Relaxed structures from a DFT study of these cases:
- bulk wurtzite ZnO; stress-free
- bulk rock-salt TiN; stress-free
- a shorted capacitor of wurtzite ZnO (0001) between Ti-ended TiN(111) electrodes; 8 cation planes thick, rock-salt TiN strained to fit the film, single domain

They can include metastable forms, forms that only their symmetry keeps from distorting, and reference structures, such as a clean host or a free molecule. Many lattices were held, and may come from another functional. Learned potentials proposed many of the starting structures, and made any amorphous part.

A periodic stack of film and electrode (27 N, 56 O, 36 Ti and 56 Zn atoms), relaxed in r2SCAN+rVV10 with its third lattice vector free:
175
Lattice="-1.6136 8.3847 0 -8.0682 2.7949 0 -0.1837 3.7832 30.7785" pbc="T T T"
Zn -4.673 3.842 -0.001
Zn -4.901 8.35 0.072
Zn -7.428 4.991 0.188
O -9.53 11.166 1.736
O -1.578 2.782 1.757
O -4.803 2.941 1.784
O -6.54 5.543 1.822
O -3.203 5.685 1.8
O -7.996 8.365 1.843
O -4.823 8.411 1.922
Zn -1.5 0.91 2.442
Zn -3.165 3.801 2.549
Zn -4.887 6.485 2.458
Zn -6.443 9.444 2.466
Zn -6.402 3.721 2.638
Zn -8.081 6.539 2.598
Zn -1.571 6.53 2.555
O -4.828 6.523 4.424
O -3.178 9.324 4.408
O -6.429 9.358 4.43
O -3.188 3.75 4.479
O -8.05 6.541 4.524
O -1.584 6.54 4.487
O -6.424 3.738 4.556
Zn -1.595 2.78 5.133
Zn -3.214 5.619 5.128
Zn -8.022 8.423 5.136
Zn -4.811 8.399 5.059
Zn -4.788 2.805 5.161
Zn -6.42 5.621 5.157
Zn -1.605 8.398 5.16
O -4.809 8.401 7.038
O -4.797 2.812 7.115
O -1.595 2.807 7.092
O -6.421 5.612 7.11
O -3.198 5.61 7.089
O -8.037 8.412 7.097
O -1.593 8.399 7.114
Zn -6.423 3.741 7.725
Zn -8.048 6.539 7.715
Zn -1.587 6.534 7.748
Zn -4.806 6.552 7.726
Zn -6.409 9.325 7.729
Zn -3.213 9.331 7.735
Zn -3.191 3.757 7.755
O -6.427 3.743 9.69
O -3.194 3.751 9.729
O -8.045 6.536 9.682
O -4.807 6.537 9.694
O -1.598 6.535 9.722
O -6.426 9.333 9.699
O -3.203 9.335 9.702
Zn -1.573 2.811 10.34
Zn -6.43 5.608 10.306
Zn -8.04 8.391 10.314
Zn -4.814 8.396 10.321
Zn -1.582 8.41 10.324
Zn -6.436 11.2 10.324
Zn -3.212 5.612 10.369
O -1.563 2.81 12.319
O -6.438 5.612 12.27
O -8.042 8.376 12.289
O -4.809 8.396 12.29
O -1.566 8.422 12.302
O -6.447 11.21 12.303
O -3.226 5.622 12.364
Zn -3.198 3.715 12.879
Zn -1.558 6.557 12.873
Zn -6.431 9.332 12.885
Zn -3.199 9.317 12.913
Zn -8.011 6.529 12.982
Zn -4.884 6.556 12.955
Zn -8.041 12.172 12.977
O -6.423 9.319 14.837
O -3.146 3.739 14.896
O -1.595 6.551 14.871
O -3.221 9.322 14.892
O -8.037 12.203 14.944
O -7.987 6.514 14.962
O -4.894 6.523 14.952
Zn -3.236 5.624 15.167
Zn -1.54 2.791 15.428
Zn -8.05 8.402 15.5
Zn -1.551 8.421 15.514
Zn -6.442 11.212 15.491
Zn -4.85 8.405 15.581
Zn -6.444 5.589 15.959
O -6.166 10.939 17.335
O -1.846 8.332 17.443
O -7.974 8.576 17.436
Zn -6.026 9.066 17.72
Zn -3.746 8.203 17.778
Zn -9.352 12.863 18.379
Zn -5.811 6.058 18.498
Zn -8.255 7.015 18.544
Zn -8.813 9.94 18.589
Zn -6.82 11.985 18.687
O -2.853 5.347 19.679
O -3.44 8.131 19.705
O -6.117 9.07 19.72
O -4.022 10.893 19.739
Ti -0.724 2.826 20.775
Ti -3.375 3.778 20.811
Ti -3.95 6.529 20.795
Ti -1.816 8.422 20.841
Ti -4.503 9.375 20.825
Ti -6.136 4.663 20.865
Ti -1.345 5.607 20.897
Ti -6.674 7.502 20.868
Ti -7.228 10.247 20.875
N -1.809 4.053 22.048
N -4.525 4.996 22.024
N -7.203 5.924 22.024
N -2.364 6.884 22.049
N -5.059 7.787 22.015
N -2.882 9.668 22.028
N -5.6 10.599 22.031
N -7.744 8.726 22.059
N -8.28 11.527 22.053
Ti -2.92 5.317 23.281
Ti -5.601 6.255 23.285
Ti -8.27 7.169 23.29
Ti -3.454 8.098 23.283
Ti -6.127 9.035 23.284
Ti -8.811 9.977 23.299
Ti -3.978 10.902 23.278
Ti -6.671 11.829 23.294
Ti -9.35 12.775 23.276
N -1.291 5.628 24.576
N -3.974 6.558 24.571
N -6.663 7.481 24.586
N -1.828 8.417 24.571
N -4.509 9.349 24.573
N -7.206 10.285 24.577
N -2.364 11.206 24.578
N -5.05 12.142 24.565
N -7.745 13.074 24.565
Ti -1.82 4.068 25.815
Ti -4.513 5.007 25.808
Ti -7.202 5.911 25.832
Ti -5.031 7.799 25.841
Ti -7.738 8.737 25.823
Ti -5.588 10.584 25.819
Ti -2.372 6.873 25.855
Ti -2.883 9.647 25.872
Ti -8.288 11.534 25.853
N -2.899 5.307 27.049
N -5.59 6.246 27.038
N -6.666 11.832 27.045
N -8.288 7.176 27.052
N -3.439 8.108 27.138
N -6.129 9.041 27.055
N -8.809 9.961 27.084
N -3.977 10.901 27.055
N -9.359 12.772 27.132
Ti -1.301 5.62 28.321
Ti -3.995 6.501 28.3
Ti -6.675 7.481 28.28
Ti -1.803 8.407 28.297
Ti -4.546 9.376 28.313
Ti -7.193 10.29 28.329
Ti -2.411 11.241 28.315
Ti -5.064 12.146 28.254
Ti -7.705 13.092 28.289
O -2.914 5.287 29.641
O -5.702 6.236 29.625
O -8.257 7.264 29.625
O -6.088 8.95 29.634
O -8.725 9.939 29.732
O -4.022 10.93 29.651
O -6.683 11.838 29.655
Zn -2.935 9.455 30.624
Zn -2.465 6.936 30.74
Zn -8.45 11.86 30.703
Zn -9.116 14.225 30.767
